Simulation summary

formula  space group  system  functional  remark  result  experiment
cuprite (cuprous oxide)  -  temperature: 300, carriers: electrons, doping: 19  AMSET in r2SCAN  -  μe (AMSET, 300 K) 138 cm2/V·s; thermoelectric power from AMSET for 10¹⁹ electrons/cm³ at 300 K -303 μV K⁻¹; maximum n-type power factor at 300 K (AMSET) 11.2 μW/(cm K²)  electron mobility 250 cm²/(V s) (cuprite)
RbSnF3 (001) surface  Pnma  -  DFT-r2SCAN  -  E_vac − E_VBM 5.98 eV  -
RuBeGe  I4mm  -  DFT-HSE06  -  calculated Eg 0.32 eV  -
MnNiAs (111) surface  Pnma  -  DFT-r2SCAN  -  electron work function 4.49 eV  -
CrRhF6  R-3  temperature: 300  Boltzmann equation in the hybrid HSE06  without scattering by spins  average lattice thermal conductivity at 300 K (HSE06) 19.4 W m⁻¹ K⁻¹; lattice thermal conductivity along the least conductive direction at 300 K (BTE, HSE06) 16.48 W m⁻¹ K⁻¹; lattice thermal conductivity anisotropy ratio κ_max/κ_min at 300 K (BTE, HSE06) 1.54  -
Ag2CdSiTe3S  Cm  -  DFT-HSE06  -  calculated Eg 1.19 eV  -
rhombohedral barium cerate  -  -  r2SCANh  -  ε∞ 4.57; minimum optical phonon frequency at q = 0 -30 cm^-1; maximum phonon frequency ω_max at Γ (with NAC) 701 cm^-1  -
La3Y9Sc7Ga12SbO48  R3  -  DFT-r2SCAN  -  compression modulus 157 GPa  -
epsilon-molybdenum trioxide  -  -  r2SCAN+D4  -  formation enthalpy -2.07 eV/atom  MoO3 (orthorhombic, Pnma): formation enthalpy -745 kJ/mol (298 K)
Sr3Mg6Si5  P63/m  -  DFT-r2SCAN  -  formation enthalpy -0.31 eV/atom  -
Sn2GeSi  I-42d  -  r2SCAN's harmonic phonons  -  zero-point renormalization of the band gap at fixed lattice parameters (r2SCAN phonons) -23 meV; band gap renormalization at 300 K (fixed lattice, r2SCAN phonons) -62 meV  -
BaLaAlSiO6  F-43m  -  DFT-r2SCAN  -  mass of H₂O taken up from ice in the first step relative to the material's initial mass 7.0 %  -
boron oxide (B2O3)  Pbca  temperature: 300, bands: hse06, carriers: electrons, doping: 19  derived from HSE06 and from r2SCAN's bands fitted to HSE06's (with spin-orbit coupling)  -  calculated Eg (with SOC) 10.45 eV  B2O3 (amorphous): optical gap 7.2 eV (UV absorption edge)
Na4Pd2O  C2/c  -  phonons alone in PBEsol, at 300 K  -  electron mean free path at 300 K 25.1 nm  -
MgSi10C10  P3m1  -  DFT-HSE06  -  formation enthalpy -0.24 eV/atom  -
ZnBe2Se3  P3m1  -  DD-RSH-CAM with spin-orbit coupling  -  calculated Eg^dir − Eg (DD-RSH-CAM) 0.77 eV  -